DFT results

According to rev-vdW-DF2, an ultrathin sheet of 3R-MoSSe (1L) (remark: doubtful) has an electron affinity of 3.80 eV. According to PET-OMat-S (machine-learned potential), the (100) surface of CrB-type CaSi (Cmcm) (4.5 Å film) has a surface energy γ of 0.79 J/m². According to MS2, the (11-20) facet of strontium gallium hydride SrGa2H2 (P-3m1, no. 164) (film thickness 4.4 Å) has a theoretical minimum direct band gap of 0.492 eV. According to MACE-MPA-0 (machine-learned potential), the lanthanum iridium nickel arsenide LaIrNiAs2 (P4/nmm, no. 129) has an E_form of -0.83 eV per atom. According to LDA, TiWCN(11-20) (P3m1, no. 156) (film thickness 4.3 Å) has a theoretical band gap of 0.00 eV. At the MACE-MPA-0 (machine-learned potential) level, the (001) facet of magnesium copper oxide MgCuO2 (I4_1/amd, no. 141) (film thickness 4.5 Å) shows a surface energy γ of 0.34 J/m². At the PBEsol level, the (11-20) facet of TlIn intermetallic (R-3m, no. 166) (film thickness 10.4 Å) shows a N(E) within ~0.2 eV of E_F of 0.640 states/eV per atom. At the r2SCAN level, the (10-10) surface of Al5InSb6 (P31m) (6.5 Å film) shows an electron affinity of 4.54 eV. At the r2SCAN level, the (11-20) facet of scandium gallium aluminum nitride ScGaAlN3 (P3m1, no. 156) (film thickness 8.1 Å) shows a theoretical minimum direct band gap of 2.196 eV. At the rev-vdW-DF2 level, a neutral Se-on-Te antisite defect (3-fold site) in ZrMoSe2Te2 (Pm, no. 6) (relative to the pure elements, supercell of 24 atoms) shows a defect formation energy of -0.51 eV. According to PBEsol, the (110) facet of tungsten molybdenum silicide WMoSi4 (Cmme, no. 67) (film thickness 3.9 Å) has a N(E) within ~0.2 eV of E_F of 0.525 states/eV per atom. At the HSE06@PBE level, a sheet of InGaSeTe (Cm) (3 layers) shows a theoretical band gap of 1.18 eV. Experiment gives GeBi4Te7 (P-3m1) a band gap of 0.22 eV (0 K). At the LDA level, GeBi4Te7 (P-3m1) shows a theoretical width of the largest electronic gap close to E_F of 0.351 eV and a theoretical E_LUMO − E_HOMO of 0.351 eV. In the lab, SnO (P4/nmm) shows an electron affinity of 3.8 eV (printed film about 4 nm thick, UPS). According to rev-vdW-DF2, an ultrathin sheet of romarchite (SnO) (2 layers thick) has an electron affinity of 3.55 eV. According to HSE06@PBE, the (001) facet of rubidium calcium hydride Rb2CaH4 (I4/mmm, no. 139) (film thickness 7.3 Å) has a theoretical minimum direct band gap of 4.246 eV. At the rev-vdW-DF2 level, a neutral Te-site vacancy (site 1 of 3) in WMoSeTe3 (P3m1, no. 156) (supercell size: 24 atoms) shows a mean outward relaxation of the nearest neighbours around the defect of -0.189 Å and a maximum host-atom displacement Δr_max of 0.236 Å.